Relaxed structures from a DFT study of interstitial Ag at the perfect screw dislocation in ZnS (F-43m)

They can include metastable forms and reference structures, such as a clean host or a free molecule. Learned potentials proposed many of the starting structures, and made any amorphous part.

The defect in the dipole's cell (AgS288Zn288, net moment 1 μB), relaxed in r2SCAN:
577
Lattice="20.1315 -18.6379 1.9058 19.5898 18.6379 -1.9058 0 0 15.2456" pbc="T T T"
S 13.948 11.967 -0.767
Zn 13.947 9.642 -0.742
Zn 27.16 9.782 -0.699
Zn 24.952 6.651 -0.554
S 18.362 8.894 -0.566
S 24.966 8.981 -0.563
S 22.765 5.843 -0.48
Zn 18.355 6.563 -0.514
Zn 20.552 9.697 -0.511
Zn 16.139 12.758 -0.537
S 20.555 12.026 -0.444
Zn 22.744 12.833 -0.448
S 16.12 15.084 -0.371
Zn 22.765 3.514 -0.349
S 22.715 15.161 -0.253
Zn 18.302 15.888 -0.241
S 35.07 -0.458 0.062
S 1.92 -0.39 0.105
Zn 37.255 0.344 0.111
Zn 4.089 0.429 0.182
Zn 25.143 -2.698 0.308
Zn 11.926 -2.744 0.402
S 8.486 -0.345 0.39
S 4.037 2.749 0.431
S 29.637 -3.468 0.545
Zn 6.225 3.534 0.611
Zn 29.64 -5.814 0.749
Zn 32.693 3.436 0.729
S 6.222 5.86 0.664
S 32.697 5.779 0.822
Zn 8.431 6.599 0.886
Zn 10.626 9.691 0.932
Zn 9.792 -5.752 1.134
S 10.66 2.675 1.069
S 12.851 5.77 1.118
Zn 28.244 6.692 1.149
Zn 31.861 -2.907 1.203
Zn 10.647 0.35 1.16
S 30.455 2.784 1.157
S 15.057 8.863 1.18
S 28.265 9.013 1.187
S 7.583 -6.526 1.317
Zn 12.868 3.436 1.277
S 26.06 5.882 1.343
Zn 15.055 6.536 1.271
Zn 17.25 9.658 1.33
S 9.811 -3.421 1.357
S 19.467 5.801 1.403
Zn 21.656 6.607 1.422
S 21.664 8.937 1.392
Zn 23.855 9.743 1.353
S 17.254 11.987 1.368
S 23.861 12.074 1.441
S 17.284 2.666 1.465
Zn 19.471 3.471 1.539
Zn 26.05 3.555 1.478
Zn 19.442 12.789 1.467
Zn 5.304 -2.657 1.61
S 15.13 -0.469 1.58
S 23.87 2.741 1.567
S 19.42 15.116 1.646
Zn 17.312 0.338 1.684
Zn 21.599 15.931 1.675
S 21.711 -0.402 1.8
S 28.163 -0.403 1.787
Zn 23.881 0.414 1.814
S 38.359 -0.43 1.994
Zn 0.81 0.387 2.026
S 19.652 -3.528 2.075
Zn 15.257 -2.772 2.082
Zn 21.836 -2.723 2.106
S 31.924 -0.706 2.093
S 5.193 -0.353 2.07
Zn 34.006 0.314 2.078
Zn 30.126 0.707 2.207
Zn 19.753 -15.166 2.306
Zn 19.698 -5.854 2.295
S 13.085 -3.561 2.314
S 26.259 -3.482 2.252
Zn 7.358 0.453 2.297
S 17.562 -15.97 2.355
S 19.739 -12.835 2.424
Zn 21.934 -12.039 2.437
S 21.931 -9.709 2.425
S 17.508 -6.651 2.352
S 24.114 -6.591 2.366
Zn 28.458 -2.699 2.369
Zn 15.317 -12.096 2.542
Zn 17.516 -8.98 2.45
Zn 24.128 -8.921 2.493
Zn 26.313 -5.812 2.477
S 7.34 2.767 2.528
S 15.317 -9.764 2.587
Zn 13.105 -5.874 2.558
S 33.829 2.628 2.557
S 28.553 -9.707 2.678
S 30.753 -6.615 2.698
S 9.54 5.806 2.821
Zn 31.596 6.605 2.761
Zn 10.894 -8.901 2.888
Zn 9.543 3.473 2.929
S 11.737 8.894 2.867
S 10.899 -6.569 2.995
S 29.361 5.945 3.032
Zn 11.745 6.563 2.997
Zn 32.982 -5.956 3.057
S 32.998 -3.652 3.133
Zn 29.342 3.639 3.089
Zn 13.954 9.613 3.079
Zn 27.161 9.784 3.116
S 13.97 11.929 3.063
S 11.815 -0.524 3.217
S 13.972 2.641 3.216
S 16.163 5.762 3.196
S 18.361 8.894 3.243
S 24.966 8.984 3.248
Zn 6.466 -5.766 3.25
Zn 16.168 3.431 3.346
S 22.765 5.845 3.331
Zn 18.355 6.563 3.296
Zn 24.953 6.654 3.255
Zn 20.552 9.697 3.298
Zn 16.151 12.745 3.278
Zn 8.603 -2.613 3.408
Zn 13.989 0.302 3.436
S 27.171 2.771 3.367
S 20.556 12.027 3.366
Zn 22.744 12.834 3.362
S 16.148 15.065 3.449
S 6.432 -3.433 3.472
Zn 35.153 -2.796 3.465
S 20.581 2.705 3.462
Zn 22.765 3.515 3.462
S 18.431 -0.432 3.622
S 22.717 15.162 3.556
Zn 18.317 15.884 3.571
S 24.954 -0.381 3.749
Zn 20.61 0.378 3.683
Zn 27.111 0.431 3.685
S 35.113 -0.491 3.922
S 1.923 -0.388 3.908
Zn 37.265 0.341 3.937
S 16.367 -3.554 4.007
S 22.949 -3.497 4.04
Zn 18.546 -2.75 3.96
Zn 4.091 0.431 3.989
Zn 25.139 -2.698 4.121
S 20.87 -15.928 4.196
Zn 23.057 -15.123 4.246
S 20.807 -6.619 4.213
Zn 11.927 -2.744 4.213
S 8.488 -0.345 4.2
S 4.038 2.751 4.241
Zn 16.438 -15.205 4.297
S 23.047 -12.795 4.345
Zn 18.627 -12.077 4.339
Zn 20.82 -8.949 4.325
Zn 16.406 -5.876 4.254
Zn 23 -5.824 4.252
S 29.64 -3.442 4.323
S 16.429 -12.869 4.426
S 18.625 -9.744 4.352
S 25.244 -9.679 4.415
S 27.442 -6.575 4.407
Zn 6.226 3.537 4.422
Zn 25.244 -12.009 4.462
Zn 14.216 -8.978 4.507
S 14.214 -6.653 4.452
Zn 32.728 3.478 4.536
S 6.224 5.862 4.475
Zn 27.45 -8.909 4.558
Zn 29.647 -5.777 4.556
S 32.714 5.817 4.631
Zn 8.433 6.603 4.697
Zn 10.63 9.703 4.739
S 12.004 -9.699 4.762
Zn 30.26 0.646 4.778
Zn 9.792 -5.75 4.946
Zn 31.853 -2.7 4.932
S 10.66 2.675 4.88
S 12.851 5.768 4.931
Zn 10.648 0.35 4.972
S 30.476 2.942 4.979
Zn 28.249 6.692 4.965
S 15.064 8.851 5.001
S 28.267 9.015 5.002
S 7.583 -6.524 5.13
Zn 12.868 3.434 5.089
Zn 15.058 6.526 5.087
Zn 17.255 9.652 5.144
S 9.812 -3.42 5.17
S 19.466 5.803 5.214
S 26.062 5.886 5.153
Zn 21.656 6.609 5.232
S 21.663 8.94 5.204
Zn 23.854 9.745 5.164
S 17.262 11.979 5.186
S 17.283 2.668 5.277
Zn 19.47 3.473 5.349
Zn 26.053 3.557 5.259
S 23.86 12.076 5.253
Zn 19.447 12.787 5.281
Zn 5.307 -2.656 5.42
S 15.129 -0.468 5.393
S 23.873 2.744 5.377
Zn 17.312 0.34 5.496
S 19.431 15.113 5.461
Zn 21.606 15.931 5.487
S 21.712 -0.399 5.618
S 28.254 -0.322 5.603
Zn 23.882 0.418 5.633
S 31.81 -0.599 5.802
S 38.391 -0.435 5.803
Zn 33.897 0.273 5.85
Zn 0.831 0.391 5.836
S 19.655 -3.524 5.888
Zn 15.258 -2.771 5.894
Zn 21.839 -2.72 5.919
S 5.196 -0.352 5.878
Zn 19.755 -15.164 6.119
Zn 19.702 -5.85 6.107
S 13.085 -3.559 6.126
S 26.287 -3.457 6.056
Zn 28.486 -2.626 6.135
Zn 7.361 0.455 6.107
S 17.568 -15.972 6.168
S 19.742 -12.833 6.236
Zn 21.936 -12.035 6.248
S 21.935 -9.704 6.237
S 17.512 -6.646 6.164
S 24.124 -6.58 6.176
Zn 17.523 -8.974 6.262
Zn 24.132 -8.912 6.304
Zn 26.325 -5.791 6.281
S 7.342 2.769 6.338
Zn 15.333 -12.079 6.353
S 15.325 -9.75 6.398
Zn 13.106 -5.872 6.37
S 33.836 2.621 6.357
S 28.557 -9.702 6.488
S 30.76 -6.604 6.499
S 9.541 5.809 6.632
Zn 31.596 6.605 6.571
Zn 10.895 -8.899 6.7
Zn 9.544 3.476 6.74
S 11.738 8.899 6.675
S 10.899 -6.566 6.808
Zn 32.984 -5.915 6.844
Zn 11.746 6.568 6.807
S 33.011 -3.615 6.866
Zn 29.312 3.631 6.885
S 29.36 5.942 6.857
Zn 13.953 9.625 6.885
Zn 27.16 9.786 6.928
S 13.966 11.943 6.858
S 11.814 -0.523 7.029
S 13.972 2.642 7.028
S 16.165 5.761 7.014
Zn 6.465 -5.764 7.063
S 22.765 5.847 7.142
Zn 18.356 6.563 7.109
Zn 24.953 6.654 7.063
S 18.363 8.893 7.059
S 24.966 8.985 7.059
Zn 20.553 9.697 7.112
Zn 16.148 12.749 7.084
Zn 8.602 -2.612 7.221
Zn 13.988 0.303 7.248
S 27.153 2.798 7.179
Zn 16.168 3.431 7.16
S 20.556 12.027 7.182
Zn 22.744 12.834 7.176
S 6.43 -3.431 7.285
Zn 35.153 -2.786 7.264
S 20.581 2.707 7.273
Zn 22.764 3.519 7.269
S 16.151 15.07 7.25
S 18.43 -0.431 7.435
S 22.716 15.162 7.373
Zn 18.321 15.886 7.379
Zn 20.607 0.38 7.496
Zn 27.141 0.475 7.451
S 24.992 -0.367 7.557
S 35.127 -0.475 7.674
S 1.937 -0.388 7.719
Zn 37.276 0.345 7.723
S 16.367 -3.553 7.82
Zn 18.546 -2.749 7.772
Zn 4.102 0.433 7.801
S 22.964 -3.488 7.85
Zn 25.156 -2.69 7.921
S 20.877 -15.925 8.007
S 20.814 -6.614 8.024
Zn 11.926 -2.743 8.025
S 8.486 -0.343 8.012
Zn 16.437 -15.212 8.107
Zn 23.061 -15.119 8.058
Zn 20.824 -8.945 8.136
Zn 16.406 -5.875 8.066
Zn 23.007 -5.818 8.06
S 29.639 -3.447 8.12
S 4.043 2.753 8.053
S 16.432 -12.871 8.238
S 23.049 -12.791 8.156
Zn 18.628 -12.076 8.151
S 18.629 -9.742 8.164
S 25.245 -9.676 8.225
S 27.443 -6.572 8.215
Zn 6.229 3.539 8.233
Zn 25.246 -12.006 8.272
Zn 14.216 -8.977 8.318
S 14.215 -6.652 8.265
Zn 32.74 3.446 8.309
S 6.225 5.864 8.286
Zn 27.451 -8.907 8.366
Zn 29.648 -5.782 8.356
S 32.702 5.788 8.44
Zn 8.434 6.605 8.507
Zn 10.63 9.703 8.548
S 12.003 -9.699 8.575
Zn 31.86 -2.771 8.664
S 10.66 2.677 8.691
S 30.465 2.848 8.743
S 12.851 5.772 8.742
Zn 9.792 -5.749 8.758
Zn 10.647 0.352 8.783
Zn 28.244 6.697 8.777
S 15.059 8.863 8.813
S 28.266 9.017 8.816
S 7.583 -6.522 8.943
Zn 12.868 3.437 8.9
Zn 15.056 6.536 8.898
S 9.811 -3.418 8.982
Zn 30.268 0.617 8.966
S 19.467 5.803 9.027
S 26.058 5.893 8.968
Zn 21.656 6.609 9.045
S 21.664 8.939 9.017
Zn 17.252 9.658 8.956
Zn 23.855 9.744 8.976
S 17.255 11.986 8.999
S 17.283 2.668 9.09
Zn 26.038 3.569 9.075
S 23.861 12.075 9.066
Zn 19.442 12.79 9.094
Zn 5.305 -2.656 9.234
S 15.128 -0.467 9.204
S 23.867 2.746 9.188
Zn 19.47 3.473 9.161
Zn 17.31 0.34 9.308
S 19.419 15.117 9.278
Zn 21.598 15.932 9.302
S 21.719 -0.398 9.425
S 28.249 -0.342 9.404
Zn 23.889 0.42 9.431
S 31.944 -0.662 9.476
S 38.402 -0.43 9.598
Zn 33.992 0.295 9.607
Zn 0.842 0.393 9.641
S 19.659 -3.524 9.698
Zn 15.257 -2.771 9.706
Zn 21.843 -2.72 9.728
S 5.195 -0.351 9.695
Zn 19.759 -15.162 9.93
Zn 19.702 -5.851 9.917
S 13.085 -3.559 9.938
S 26.294 -3.456 9.87
Zn 28.502 -2.671 9.949
Zn 7.359 0.454 9.921
S 17.574 -15.969 9.979
S 19.744 -12.831 10.048
S 21.937 -9.701 10.049
S 17.512 -6.648 9.975
S 24.126 -6.578 9.987
Zn 21.938 -12.033 10.06
Zn 17.52 -8.978 10.072
Zn 24.134 -8.91 10.115
Zn 26.327 -5.794 10.09
Zn 15.323 -12.092 10.16
S 15.321 -9.76 10.209
Zn 13.105 -5.872 10.181
S 33.832 2.619 10.161
S 7.342 2.769 10.151
S 28.556 -9.7 10.298
S 30.758 -6.603 10.309
S 9.541 5.81 10.443
Zn 31.599 6.599 10.377
Zn 10.894 -8.898 10.512
S 11.737 8.902 10.486
S 10.899 -6.567 10.62
Zn 32.988 -5.927 10.648
Zn 9.544 3.477 10.552
Zn 11.747 6.57 10.618
S 33.012 -3.629 10.664
Zn 29.311 3.612 10.673
S 29.365 5.918 10.654
Zn 13.949 9.634 10.7
Zn 27.161 9.783 10.744
S 13.956 11.956 10.679
S 11.813 -0.523 10.84
S 13.971 2.643 10.839
S 16.163 5.764 10.824
Zn 6.466 -5.765 10.876
Zn 18.355 6.564 10.921
Zn 24.95 6.656 10.88
S 18.362 8.895 10.87
S 24.966 8.985 10.873
Zn 20.552 9.698 10.923
Zn 16.143 12.752 10.901
Zn 8.602 -2.612 11.033
S 27.153 2.788 10.986
Zn 16.167 3.433 10.971
S 22.764 5.846 10.955
S 20.554 12.028 10.993
Zn 22.743 12.834 10.987
S 6.43 -3.432 11.098
Zn 35.157 -2.801 11.062
Zn 13.987 0.303 11.06
S 20.58 2.706 11.084
Zn 22.761 3.518 11.083
S 16.127 15.077 11.073
S 18.431 -0.433 11.244
S 22.713 15.162 11.184
Zn 18.305 15.886 11.196
Zn 20.609 0.379 11.304
Zn 27.123 0.474 11.262
S 24.987 -0.375 11.363
S 35.177 -0.477 11.458
S 1.924 -0.387 11.539
Zn 37.322 0.351 11.524
S 16.367 -3.555 11.63
Zn 18.546 -2.75 11.581
Zn 4.093 0.431 11.616
S 22.964 -3.49 11.662
Zn 25.156 -2.698 11.735
S 20.88 -15.923 11.819
S 20.813 -6.615 11.835
Zn 11.926 -2.743 11.836
S 8.486 -0.344 11.825
Zn 16.439 -15.209 11.913
Zn 23.064 -15.118 11.869
Zn 20.822 -8.946 11.947
Zn 16.405 -5.877 11.876
Zn 23.006 -5.82 11.872
S 4.04 2.752 11.865
S 16.429 -12.871 12.048
S 23.051 -12.79 11.967
Zn 18.626 -12.076 11.96
S 18.627 -9.743 11.975
S 25.245 -9.676 12.037
S 27.44 -6.573 12.028
S 29.638 -3.452 11.955
Zn 6.228 3.537 12.045
Zn 25.247 -12.006 12.084
Zn 14.215 -8.981 12.128
S 14.214 -6.656 12.075
Zn 32.739 3.451 12.119
S 6.225 5.863 12.098
Zn 27.451 -8.91 12.178
Zn 29.647 -5.798 12.171
S 32.699 5.789 12.251
Zn 8.434 6.603 12.319
S 12.002 -9.707 12.384
Zn 10.631 9.701 12.362
Zn 31.86 -2.834 12.482
S 10.66 2.677 12.503
Zn 9.792 -5.751 12.571
Zn 10.646 0.351 12.595
S 30.45 2.889 12.573
S 12.851 5.772 12.553
Zn 28.254 6.672 12.589
S 15.059 8.864 12.622
S 28.269 8.998 12.624
S 31.991 -0.514 12.722
Zn 12.868 3.437 12.711
Zn 15.055 6.536 12.709
S 7.583 -6.525 12.756
S 9.811 -3.42 12.793
S 19.466 5.801 12.838
S 26.061 5.884 12.778
S 21.663 8.938 12.827
Zn 17.252 9.658 12.767
Zn 23.853 9.744 12.789
S 17.253 11.987 12.81
Zn 30.132 0.695 12.877
S 17.283 2.667 12.9
Zn 26.042 3.562 12.897
Zn 21.655 6.608 12.858
S 23.86 12.075 12.877
Zn 19.441 12.789 12.905
Zn 5.303 -2.656 13.045
S 15.128 -0.469 13.015
S 23.868 2.742 12.998
Zn 19.47 3.472 12.974
Zn 17.311 0.339 13.118
S 19.416 15.116 13.088
Zn 21.595 15.929 13.113
S 21.717 -0.4 13.233
S 28.2 -0.372 13.229
Zn 23.887 0.417 13.245
S 38.374 -0.431 13.434
Zn 34.086 0.366 13.364
S 19.656 -3.526 13.508
Zn 15.256 -2.773 13.517
Zn 21.839 -2.722 13.538
S 5.191 -0.352 13.507
Zn 0.822 0.388 13.465
Zn 19.762 -15.159 13.739
Zn 19.7 -5.852 13.728
S 13.084 -3.563 13.749
S 26.285 -3.465 13.689
Zn 7.357 0.453 13.733
S 17.574 -15.967 13.788
S 17.51 -6.65 13.786
S 24.121 -6.582 13.8
Zn 28.492 -2.71 13.797
S 19.743 -12.829 13.858
Zn 21.937 -12.034 13.871
S 21.934 -9.703 13.86
Zn 17.518 -8.979 13.883
Zn 24.132 -8.915 13.927
Zn 26.322 -5.805 13.907
Zn 15.321 -12.091 13.97
S 15.319 -9.76 14.02
Zn 13.104 -5.876 13.992
S 33.83 2.64 13.975
S 7.341 2.768 13.963
S 28.557 -9.701 14.11
S 30.754 -6.601 14.125
Zn 31.595 6.592 14.198
Zn 10.894 -8.906 14.323
S 9.541 5.809 14.255
S 11.736 8.901 14.299
S 10.898 -6.573 14.43
Zn 9.543 3.476 14.363
Zn 11.746 6.568 14.43
Zn 32.971 -5.893 14.458
S 32.956 -3.565 14.499
S 29.364 5.908 14.479
Zn 29.313 3.598 14.558
S 16.164 5.762 14.633
Zn 6.464 -5.764 14.686
S 11.814 -0.524 14.651
S 13.971 2.642 14.65
Zn 8.602 -2.613 14.843
S 27.147 2.779 14.803
Zn 16.167 3.432 14.782
S 6.43 -3.432 14.908
Zn 35.136 -2.779 14.881
Zn 13.988 0.302 14.871
S 20.582 2.704 14.895
Ag 31.662 -0.363 15.039
S 18.43 -0.434 15.055
Zn 20.609 0.377 15.114
Zn 27.123 0.468 15.118
S 24.974 -0.377 15.175
S 16.366 -3.556 15.441
Zn 18.545 -2.752 15.392
S 22.954 -3.495 15.472
S 20.873 -15.927 15.631
S 20.808 -6.618 15.647
Zn 16.446 -15.196 15.725
Zn 23.059 -15.123 15.681
Zn 16.403 -5.879 15.688
Zn 23.001 -5.824 15.685
S 23.047 -12.795 15.778
Zn 18.628 -12.074 15.772
S 18.625 -9.743 15.787
S 25.242 -9.682 15.848
Zn 20.82 -8.948 15.759
S 27.434 -6.583 15.843
S 16.428 -12.864 15.859
Zn 25.244 -12.012 15.895
Zn 14.213 -8.983 15.941
S 14.212 -6.658 15.887
Zn 27.448 -8.918 15.991
S 12.001 -9.712 16.197
